First-principles data

formula & system & theory & remark & result \\
\hline
an O vacancy near the interface of GeO2 on Ge(111) & 1.4 Å into the amorphous GeO2 from interface 1, at a site bonded to 2 Ge & DFT-r2SCAN & one site in one model; one charge is only metastable; the same calculation in HSE06 missed its lab check & +2/0 trap level above the germanium valence band edge -1.05 eV \\
an O vacancy near the interface of HfO2 on Ge(001) & 0.2 Å into the amorphous HfO2 from interface 2, the lower (001) face of Ge against HfO2, at a site bonded to 2 Ge + 1 Hf & DFT-HSE06 & one site in one model; one charge is only metastable; includes a wider rearrangement of the stack; this method missed its lab check & 0/-1 trap level above the germanium valence band edge 1.55 eV; thermodynamic transition level (0/-1), energy below the conduction band minimum of Ge -0.89 eV; (0/-1) charge transition level above the a-HfO$_{2}$ VBM 3.34 eV; (0/-1) charge transition level below the CBM of amorphous HfO$_{2}$ 2.22 eV; 0/-2 trap level above the germanium valence band edge 1.18 eV; thermodynamic transition level (0/-2), energy below the conduction band minimum of Ge -0.51 eV \\
Ge monovacancy near the interface between Al$_{2}$O$_{3}$ and Ge(001) & Al$_{2}$O$_{3}$/Ge(001) interface 1 at the upper face of the Ge, 4.7 Å deep in Ge, site with Ge coordination number 4 & DFT-r2SCAN & one site in one model; one charge is only metastable; not converged with the cell's size; the same calculation in HSE06 missed its lab check & 0/-1 trap level above the germanium valence band edge -0.09 eV; 0/-2 trap level above the germanium valence band edge -0.18 eV; -1/-2 trap level above the germanium valence band edge -0.26 eV; -2/-3 trap level above the germanium valence band edge 0.41 eV \\